DFT results

ZnInGaO4 (R3m), Si on In's site
functional: DFT-r2SCAN
minimum Si–O interatomic distance in charge state +1: 1.86 Å
Δr(Si) from the lattice site, q = +1: 0.02 Å

added Ru atom in a-Ta3N5, charge +3, Fermi level at the gap centre, ⟨lowest-energy site⟩ averaged over the simulation cells
functional: DD-PBE0 on r2SCAN geometries
remark: not checked against measurements; a learned potential made the glass; the glass settled further in some cells
solution energy relative to a free ruthenium atom: -6.49 eV

polar Pca2₁ Hf0.5Zr0.5O2 containing Gd on 12.5% of cation sites together with compensating O-site vacancies on 3.12% of O sites, film orientation (111), biaxial strain 0%, alloy model: one Hf14Zr14Gd4O62 SQS, domain state: single, tensor axes: 1 = long axis, 3 = P direction from the fluorite reference
functional: DFT (LDA)
remark: not checked against measurements
elastic stiffness coefficient c11 (Voigt notation): 350 GPa
elastic stiffness coefficient c22 (Voigt notation): 387 GPa
elastic stiffness coefficient c33 (Voigt notation): 388 GPa
elastic stiffness coefficient c23 (Voigt notation): 141 GPa
elastic stiffness coefficient c13 (Voigt notation): 131 GPa
elastic stiffness coefficient c12 (Voigt notation): 156 GPa

RuCp2 adsorbed on Mo(110), with half a layer of O in threefold hollows (2×1), 0.89 intact molecules per nm²
functional: rev-vdW-DF2
remark: not checked against measurements
adsorbate binding energy Eb (more negative = stronger binding): -0.65 eV

gas-phase dissociative attachment (e + TaCl4(O2CH) → O2CH + TaCl4⁻)
functional: PBE0-D3(BJ)//ωB97X-D3(BJ)
remark: not checked against measurements; a ground state's spin is unsure
0 K thermochemical threshold energy: 2.27 eV

gaseous AsHEt, name: ethylhydridoarsenic
functional: B2GP-PLYP-D3(BJ)//ωB97X-D3(BJ)
remark: not checked against measurements
first vertical ionization energy: 8.44 eV
EA_v: 0.82 eV
adiabatic electron affinity (AEA): 0.93 eV
E(neutral) − E(anion) at the anion's equilibrium geometry: 0.93 eV

hydroxylated monoclinic HfO2 (-111) facet with 2.3 terminal OH and 2.3 μ-OH groups per nm², surface O atom (bonded to 2 Hf, and to Hf of the adsorbate; 0.7 Å below the adsorbate-free surface's top heavy atom) beside the adsorbed product of the step (O)2Hf(NEtMe)2* + H2O → (O)2Hf(NEtMe)(OH)* + HNEtMe (earlier: Hf(NEtMe)4 binds at O-H and loses NEtMe as HNEtMe, then the grafted group loses NEtMe as HNEtMe to another O-H), at a coverage of 0.76/nm²
functional: r2SCAN ΔSCF on r2SCAN+rVV10 geometries
remark: its lab check passed, but had no case like this; the product may have lower forms
O 1s BE (vs. E_vac of the adsorbate-free surface, one-point calibration to experiment): 535.13 eV
O 1s binding energy shift relative to the substrate peak: -0.07 eV
O 1s XPS shift due to initial-state effects, measured from the substrate's own peak: -0.17 eV
ΔBE_final(O 1s) vs. substrate peak: 0.10 eV

elementary reaction TaNI2* + H* → TaNI* + HI* on ε-TaN(10-11) with N termination
functional: r2SCAN+rVV10//rev-vdW-DF2
remark: this method puts whole depositions too far uphill
reaction energy relative to isolated adsorbed species, without coadsorbate interactions: 2.60 eV

the reaction SiCl4* → SiCl3* + Cl* on Si-terminated tetragonal MoSi2(112)
functional: harmonic transition-state theory on RPBE//rev-vdW-DF2
remark: the reactant is unbound in this method, so this means little
log10 of the forward rate constant in s⁻¹ at 200 °C: 0.7
log10 of the forward rate constant in s⁻¹ at 300 °C: 2.7
log10 of the forward rate constant in s⁻¹ at 400 °C: 4.2

solid Ag2(thd)2(PEt3)2, P-1 phase, molecular solid, 2 formula units in each primitive cell
functional: rev-vdW-DF2
calculated density: 1.365 g cm⁻³

gaseous Zn(OH)2, name: dihydroxozinc
functional: ωB97M-V//ωB97X-D3(BJ)
energy of the relaxed cation relative to the cation at the neutral geometry: -0.29 eV

HfZrO4 (Pc), C on O's site, an ordered alloy, in its lowest form at each charge
functional: DFT-HSE06
remark: not checked against measurements
lowest principal value of the force dipole tensor at defect charge q = +2, Fermi level at the top of the valence band (positive when it dilates the crystal): 3.0 eV
intermediate principal double-force moment of the defect (elastic dipole, positive = expansive), charge +2, Fermi level at the top of the valence band: 6.2 eV
most positive principal value of the elastic dipole tensor for charge state +2, Fermi level pinned at the VBM (positive for an expansive defect): 12.4 eV

OSG network (SiCOH) of composition Si32C16O48H32 whose bridging units are 25% CH2, one HCl molecule, at rest in the lowest-energy site of one cell, centered 2.56 Å from the nearest atom of the pristine glass, shortest contact H–O 1.74 Å
functional: r2SCAN+rVV10
remark: the glass is a bond-switching model
highest harmonic eigenfrequency of the guest with the glass immobilised: 2480 1/cm
2nd highest harmonic eigenfrequency of the guest with the glass immobilised: 600 1/cm
ω_harm of the guest (3rd highest mode, fixed host): 480 1/cm
4th highest harmonic normal-mode frequency of the gas species with the glass network fixed: 130 1/cm
5th highest harmonic normal-mode frequency of the gas species with the glass network fixed: 60 1/cm
6th highest harmonic normal-mode frequency of the gas species with the glass network fixed: 30 1/cm

Mg substitutional at the Sn site of freestanding single-layer 1T-SnSe2
functional: r2SCAN+rVV10
remark: a lower bound, as the guest's own compounds aren't counted; not checked against measurements
formation enthalpy of the neutral defect, ΔHf(q = 0), Sn-rich, Mg chemical potential set by hcp Mg: -0.26 eV
formation enthalpy of the neutral defect, ΔHf(q = 0), Se-rich, Mg chemical potential set by hcp Mg: -1.37 eV

AlN (P63mc), extrinsic stacking fault on (0001), repeated every 52 Å
functional: TASK on r2SCAN geometries
remark: not checked against measurements
calculated decrease in band gap: 1.076 eV
valence band maximum relative to that of the perfect crystal: 0.148 eV
ΔEc relative to the perfect crystal (positive = higher in energy): -0.928 eV

a-Si3N4 slab terminated by NH2 (4.3 nm⁻²) and NH (4.3 nm⁻²), reaction C2H2N3* + H* → triazole at a full inhibitor layer of 1,2,4-triazole (bound by triazole + NH2* → C2H2N3* + NH3; 3.4 per nm²), surface cell area 1.16 nm²
functional: transition-state theory on r2SCAN+rVV10
remark: this method missed its lab check on layers' densities and losses; a higher saddle may lie on the way; its edge-sharing tetrahedra may be unusually reactive; one patch of a glass that a learned potential made; the slab has a lower form
Arrhenius activation energy for the forward reaction (250 °C): 1.67 eV
log10 of the forward-reaction A-factor (in 1/s) at 250 °C: 12.5
log10 of the first-order rate constant of the forward reaction in s⁻¹ at 250 °C: -3.6

transition state of the gas-phase reaction Ti(N(CH3)2)4 + C6H5OH → Ti(OC6H5)(N(CH3)2)3 + HN(CH3)2, singlet path; second reactant: a molecular model of a phenolic hydroxyl; surface modeled: an oxidised carbon mask, or a resist
functional: ωB97X-D3(BJ)
r_H–N (forming bond): 1.41 Å
Mayer bond order (MBO) of the H–N bond being formed: 0.30

amorphous Al2O3 with 7.2 OH per nm², reaction [CH3O3S]* + MoCl5 → Cl* + [CH3O3S]MoCl4 at a full inhibitor layer of methanesulfonic acid (bound by MeSO3H + OH* → CH3SO3* + H2O; 3.6 per nm²), 1.11 nm² cell, gas at 10 Pa
functional: transition-state theory on optB88-vdW//r2SCAN+rVV10
remark: not checked against measurements; from a constrained structure, not a true saddle; one patch of a glass that a learned potential made; the slab has a lower form; the true top may be higher; with estimated vibrations
Arrhenius activation energy of the reaction from the adsorbed state at 400 °C: 1.24 eV
log10 of the first-order rate constant for reaction of the adsorbed species, in s⁻¹, at 400 °C: 3.9
log10 of the reaction probability at 400 °C: -7.6

monoclinic P21/c ZrO2 with 6.25% cation-site La doping and 1.56% of O sites vacant for charge compensation, epitaxially strained to the (111) plane of the polar phase at -3% biaxial strain, in its own lowest-energy orientation, single Zr30La2O63 SQS
functional: DFT (LDA)
remark: not checked against measurements
mean static k value at fixed strain: 20.7
clamped out-of-plane static permittivity, long axis ≈55° and twofold axis ≈55° from the film normal, normal within its acute angle: 22.3
mean high-frequency relative permittivity: 5.36
minimum principal value of the static relative permittivity tensor at fixed strain: 16.7
intermediate principal static dielectric constant (strain-clamped): 21.3
highest principal static k value at fixed strain: 24.1

Mo at the (11-24)[1-100] symmetric tilt grain boundary in hcp Ru, substituting for Ru 1.2 Å from the boundary plane, one solute atom per 0.65 nm²
functional: DFT-r2SCAN
remark: this method missed its lab check
impurity segregation energy with respect to the substitutional position in bulk Ru (negative = attractive): -0.10 eV

Σ7 (21-30) twin boundary in WC-type WC
functional: RPBE
remark: not checked against measurements
W_sep: 4.23 J m⁻²

α-cristobalite SiO2 (101) with silanol number αOH = 4.9 nm⁻² (single silanols), Cl atom (in Cl2MoO; bonded to Mo; accepting an H bond from O) of the adsorbed product of the step O-MoOCl3* + H → O-MoOCl2* + HCl (earlier: MoOCl4 binds at O-H and loses Cl as HCl), at a coverage of 0.61/nm²
functional: PBEsol ΔSCF on r2SCAN+rVV10 geometries
remark: its lab check passed, but had no case like this; the product may have lower forms
Cl 2p3/2 BE (vs. E_vac of the adsorbate-free surface, one-point calibration to experiment): 204.69 eV

amorphous WO3 with 4.1 OH/nm² (model of the native oxide on W), reaction [C4H12NSi]H* + MoO2Cl2 → [C4H12NSi]MoO2Cl* + HCl at a full inhibitor layer of bis(dimethylamino)dimethylsilane (bound by SiMe2(NMe2)2 + 2 H* → SiC4H13N* + C2H7N; 2.0 per nm²), in-plane cell area 1.46 nm², pressure of the gas 10 Pa
functional: transition-state theory on r2SCAN+rVV10
remark: not checked against measurements; a product has no bond to the surface, and might desorb; from a constrained structure, not a true saddle; one patch of a glass that a learned potential made; other bonds change too; the reference layer relaxed to a lower form; with estimated vibrations
log10 of the net turnover frequency in s⁻¹ at 250 °C, neglecting competing reactions: -0.9
log10 of the net turnover frequency in s⁻¹ at 400 °C, neglecting competing reactions: -0.9
log10 of the net turnover frequency in s⁻¹ at 550 °C, neglecting competing reactions: -0.8

elementary step SiCl3N(C(CH3)(NCH3))(CH3)* → SiCl3* + Me-amd* over Si-terminated RhSi(011) (structure type MnP, b < a < c setting), Me-amd: N,N'-dimethylacetamidinate
functional: rev-vdW-DF2
remark: not checked against measurements; a lower, chelated state may have been missed
reaction energy relative to isolated adsorbed species, without coadsorbate interactions: -1.17 eV

gas-phase ion-pair formation e⁻ + B(SMe)3 → B(SMe)2⁺ + SMe⁻ + e⁻
functional: B2GP-PLYP-D3(BJ)//ωB97X-D3(BJ)
remark: not checked against measurements
0 K thermochemical threshold energy: 8.78 eV

diamond cubic silicon (Fd-3m), defect pair of an interstitial oxygen atom and an interstitial oxygen atom, charge 0, Cs symmetry, local vibrational mode: the 2nd highest of 4, an asymmetric Si-O-Si stretch
functional: HSE06 at r2SCAN's lattice
ω_harm (64-site cell, 1 k-point): 1016 1/cm

CaZnSn (P63mc), r2SCAN structure
functional: r2SCAN + Boltzmann transport with a constant relaxation time
remark: this method missed its lab check on Hall coefficients for a constant mean free path; the mean Hall coefficient's sign depends on the scattering that is assumed
weak-field ordinary Hall coefficient at 295 K with the magnetic field along the a axis: 81.1 ×10⁻¹⁰ m³/C
low-field ordinary Hall coeff. (295 K, B ∥ c, n-type negative): 48.5 ×10⁻¹⁰ m³/C
direction-averaged ordinary low-field Hall coefficient RH at 295 K (negative for electrons): 70.3 ×10⁻¹⁰ m³/C

a-In-Zn-O (cation ratio In:Zn = 2:1), O atom (bonded to 3 In; 3.10 Å from the defect) at an O vacancy holding one H (charge -1; as H on metal; the missing O was bonded to 3 In and 1 Zn; nearest metals In at 1.8 Å, In at 2.0 Å, Zn at 2.1 Å, In at 3.2 Å and In at 3.4 Å)
functional: LAK on r2SCAN geometries
remark: such values missed their lab check; a learned potential made the glass; it may ionize in a larger cell; metals trap two of the electrons, and in HSE06 such forms are almost never as stable as charge +1; includes a lasting rearrangement of the glass
oxygen-17 quadrupolar coupling C_Q: 4.93 MHz

isolated K⁰–Ru⁰ atom pair, lowest state found, impact parameter b = 0, vs. Ecm
functional: scalar-relativistic r2SCAN
remark: not checked against measurements
minimum interatomic separation R_min in a collision at 1 eV: 1.957 Å
minimum interatomic separation R_min in a collision at 3 eV: 1.752 Å
minimum interatomic separation R_min in a collision at 10 eV: 1.532 Å
minimum interatomic separation R_min in a collision at 30 eV: 1.301 Å
minimum interatomic separation R_min in a collision at 100 eV: 1.027 Å
minimum interatomic separation R_min in a collision at 300 eV: 0.803 Å

polar orthorhombic (Pca21) ZrO2 with Si on 6.25% of the cation sites, (111) film at -2% biaxial strain, one quasi-random Zr30Si2O64 cell, single domain, axis 1 the long one and 3 along the polarization as counted from fluorite
functional: r2SCAN+rVV10
remark: the polar phase is strongly distorted
e33 (clamped-ion): 0.53 C/m2
ionic contribution to the piezoelectric coefficient e33: -3.03 C/m2
C33 at fixed internal atomic coordinates: 473 GPa

PSG with a 1:8 P:Si atomic ratio (modeled as Si32P4O74), reaction P=O + HF → P(F)-OH of one molecule with one P=O bond, at one 1.45 Å bond picked for a low product, with the attacked P bonded to 4 O, and the double bond's O to 1 P
functional: transition-state theory on r2SCAN+rVV10
remark: not checked against measurements; the glass is a bond-switching model; no tunnelling or back reaction
log10 prefactor (s⁻¹, incl. ZPE term, 900 °C): 12.5

gaseous Mg(NEtMe)2
functional: PBE0-D3(BJ)
permanent dipole moment: 0.04 D
orbital energy of the HOMO: -5.18 eV
calculated HOMO/LUMO gap, ΔEH-L: 4.69 eV
zero-point vibrational energy: 571.7 kJ/mol
standard molar entropy at 298 K: 471 J/(mol K)
strongest infrared absorption peak, harmonic wavenumber: 2931 1/cm